1. Ho3AsSeS (Imm2, orthorhombic): r2SCAN+rVV10, from the optical spectrum plasma frequency of the Drude term 5.41 eV